Calculated properties

- a-SiO2 (4.1 Si-CH3/nm²), O atom (in a molecule with no bond to the surface; bonded to S; one of 2 alike) of intact adsorbed MeSO3H, coverage 0.69 per nm²: HSE06 ΔSCF on r²SCAN+rVV10 geometries (remark: its lab check passed, but had no case like this; one small patch, and a learned potential made the glass) O 1s binding energy (referenced to the vacuum level of the adsorbate-free surface, calibrated to one measured line) 536.78 eV, O 1s BE shift from the substrate signal -0.50 eV